Calculated properties

Crystal  Functional  Remark  Result
dissociation of adsorbed CH$_{2}$ into adsorbed CH and H on Ru(0001)  harmonic transition-state theory on r2SCAN+rVV10//rev-vdW-DF2  the same calculation in rev-vdW-DF2 missed its lab check on barriers  log10 of the forward rate coefficient in s⁻¹ at 200 °C 12.9; log10 of the forward rate coefficient in s⁻¹ at 300 °C 13.0; log10 of the forward rate coefficient in s⁻¹ at 400 °C 13.0; common logarithm of the rate constant of the back reaction in s⁻¹ per site, at 300 °C and unit coverages 6.9
CH$_{2}$CHCHCH$_{2}$* + O* → CH$_{2}$CHCHCH* + OH* step on the (111) surface of Rh  harmonic transition-state theory on optB88-vdW//rev-vdW-DF2  the same calculation in rev-vdW-DF2 missed its lab check on barriers  log10 of the forward rate constant in s⁻¹ at 200 °C, per site at unit coverages -1.5; log10 of the forward rate constant in s⁻¹ at 300 °C, per site at unit coverages 1.1; log10 of the forward rate constant in s⁻¹ at 400 °C, per site at unit coverages 2.9; common logarithm of the rate constant of the back reaction in s⁻¹ per site, at 300 °C and unit coverages 2.8